La4Sb3S in #13 by DFT-r2SCAN -> mean atomic volume 32.8 Å^3/atom
Na2NiSiO4 in #7 by r2SCAN+U -> mean atomic volume 12.6 Å^3/atom